DFT results

1. α-cristobalite SiO2(101) with 4.9 single silanols per nm², reaction O-BCl2* + H2O2 → O-BCl(OOH)* + HCl (co-reactant's ligand exchange; following O-H* + BCl3 → O-BCl2* + HCl; the grafted B is bonded to one O of the surface), 1.63 nm² cell: HSE06-D3(BJ)//r2SCAN+rVV10 with a ωB97M-V cluster correction (remark: r2SCAN+rVV10 missed its lab check on barriers) activation barrier (from the adsorbed state) 0.47 eV, transition-state energy (relative to the separated reactants) -0.30 eV, reverse barrier (from the adsorbed products) 0.55 eV, overall barrier (largest rise from any state to a later one, desorption included) 0.47 eV